orthorhombic LuYO3 (Pnma, #62), +4.5% biaxial strain in the (001) plane, other dimensions held / DFT-HSE06 / calculated lowest direct bandgap 5.540 eV